DFT results

Q: What does r²SCAN give for Ga$_{3}$CuZr$_{2}$ (space group P6$_{3}$/mmc)?
A: The lightness in the CIE L*a*b* color space is 77, the a* is 0.00, the CIE 1976 b* coordinate is 3 and the chroma in the CIE L*a*b* colour space is 3.

Q: What does r²SCAN give for Sc$_{4}$PNS$_{2}$ (space group P2/m)?
A: The lightness in the CIE L*a*b* color space is 54, the a* is -2, the CIE 1976 b* coordinate is -8 and the chroma in the CIE L*a*b* colour space is 8.